DFT results

Nb2Mo2MnBeAlSi in P4/mbm; r²SCAN; theoretical band gap 0.0 eV